## HZO (#7), Al–C defect pair ($\mathrm{Al_{Hf}}$–$\mathrm{C_{O}}$), polar orthorhombic phase, alternating Hf and Zr (001) planes, 0 charge state, 3-fold coordinated O site, C1 symmetry
r2SCAN meta-GGA results
bond length C-O (at the defect): 1.487 Å
mean distance from Al to 2 O neighbours (for the defect's Al): 1.792 Å
net spin moment: 1 μB

## an extra Al atom in amorphous TaN, relaxed from the largest voids, mean over sites
PBEsol on r²SCAN geometries results
remark: the same calculation in r2SCAN missed its lab check; a learned potential made the glass; some hops end in hardly any well; some hops don't start from their lowest state; an estimate, as the glass settled further at some sites; single hops understate the barrier to diffusion
solution energy at the easiest hop's saddle (against bulk Al): 1.56 eV

## lone hydrogen adatom on monolayer WS$_{2}$
DFT (PBEsol) results
remark: not checked against measurements
adsorption energy from the free atom (negative if bound): -0.556 eV

## wurtzite gallium nitride, Mg–Be defect pair ($\mathrm{Mg_{Ga}}$–$\mathrm{Be_{i}}$), charge +1, Cs symmetry, local vibrational mode: the highest of 8
r2SCAN meta-GGA results
share of the mode's kinetic energy (on the defect's Be): 0.65
share of the mode's kinetic energy (on an N 1.66 Å from the defect's Be): 0.12
share of the mode's kinetic energy (on an N 1.67 Å from the defect's Be): 0.11
angle of the motion from the c axis (for the defect's Be): 90 degrees

## amorphous In-Zn-O with In:Zn = 1:2, Zn atom (neighbours O at 1.99, 2.00 and 2.01 Å; H at 1.61 Å; nearest metal Zn at 3.05 Å; 1.61 Å from the defect) at interstitial H (charge -1; as H on metal; nearest metals Zn at 1.6 Å, Zn at 1.8 Å, Zn at 2.5 Å, In at 2.9 Å and Zn at 3.3 Å)
LAK on r²SCAN geometries results
remark: such values missed their lab check; a learned potential made the glass; usually not the lowest form at this charge; the sign means little, as η is near 1
quadrupole coupling C_Q of ⁶⁷Zn: 10.3 MHz
field-gradient asymmetry η: 0.94

## cubic gallium phosphide (#216), substitutional Ni on the Ga site at the P-core 90° Shockley partial, Burgers vector 1/6⟨112⟩, line along ⟨110⟩, glide plane (111), core structure: glide set, with the double-period reconstruction, one defect per 15.4 Å of line
dielectric-dependent r²SCAN hybrid on r²SCAN geometries results
remark: the same calculation in r2SCAN missed its lab check in Si; includes the potential of a charged line, which depends on the cell
binding energy to the dislocation (positive if they attract, Fermi level at mid-gap, charge -2 at the core and -1 in the bulk): 1.06 eV

## IrO2 (P42/mnm), I migration by the interstitial mechanism
PBEsol on rescaled r²SCAN geometries results
remark: not checked against measurements; the small cell strains the interstitial, raising its energy; in at least one functional the barrier is too small to resolve; reaching this path from the most stable site may cost more
migration barrier for diffusion along [001] (without zero-point energy): -0.14 eV
migration barrier for diffusion along [001] (with zero-point energy from r2SCAN): -0.15 eV

## H-containing amorphous SiOCN (11 at.% H, simulated as Si$_{40}$O$_{40}$N$_{18}$C$_{10}$H$_{14}$), reaction Si-C + H2S → Si-SH + H-C of one molecule with one Si-C bond, at a representative 1.88 Å Si–C bond, attacked Si coordinated by 2 O, 1 N and 1 C, leaving C by 2 H and 2 Si at 106°, 106° and 129° to the bond
r²SCAN on r²SCAN+rVV10 geometries results
remark: barely checked against measurements; the glass is a bond-switching model; probably about 0.2 eV too low, to judge by coupled cluster on molecules
transition-state energy (relative to the free gas and the empty glass): 2.79 eV
activation barrier (from the molecule's lowest state beside the bond): 1.99 eV

## diamond cubic Si (Fd-3m), Bi on Si's site next to Bi on Si's site, net spin 1 μB at charge +1 and 0 μB at charge 0
HSE06 hybrid DFT results
remark: one charge is never the lowest (negative U); it has rearranged away from the named sites; the pair isn't bound at some charges; such energies were too low in their lab check
vertical photoionization energy (electron release from charge 0): 0.69 eV
vertical emission energy if radiative (hole capture at charge 0): 0.45 eV

## amorphous In-Ga-Zn oxide (In:Ga:Zn = 2:3:1), O atom (bonded to 2 Ga and 1 Zn; 2.89 Å from the defect) at an O vacancy (charge 0; the missing O was bonded to 2 Ga and 1 Zn; nearest metals Ga at 1.6 Å, Ga at 1.7 Å, Zn at 2.7 Å, Ga at 3.4 Å and Zn at 3.5 Å)
r2SCAN meta-GGA results
remark: not checked against measurements; a learned potential made the glass; with the core hole its sign may differ
initial-state O 1s binding-energy shift (relative to its element's mean in the defect-free film): 0.49 eV
initial-state O 1s binding-energy shift (relative to the same atom without the defect): -0.10 eV

## Ge atom dissolved interstitially in amorphous SiOCN with 11% H content, total charge +1, E$_{F}$ halfway between the band edges, sample mean over cells with the metal at each cell's lowest-energy site
r2SCAN meta-GGA results
remark: not checked against measurements; the glass is a bond-switching model
solution energy (against bulk Ge): 2.79 eV
solution energy (against a free Ge atom): -1.08 eV

## Hf$_{0.75}$Zr$_{0.25}$O$_{2}$:Ge (6.25 cat%) in the monoclinic P21/c phase, zero stress, one Hf$_{23}$Zr$_{7}$Ge$_{2}$O$_{64}$ special quasirandom structure (SQS)
r²SCAN+rVV10 results
remark: not checked against measurements
calculated band gap (counting any defect levels): 4.16 eV